Computed values

formula, space group, functional, Ni 3d PDOS at EF (states/eV/Ni atom), Rh 4d PDOS at EF (states/eV/Rh atom), As 4s PDOS at EF (states/eV/As atom), As 4p PDOS at EF (states/eV/As atom)
NiRhAs4, P21/c, DFT (r2SCAN), 0.18, 0.19, 0.017, 0.41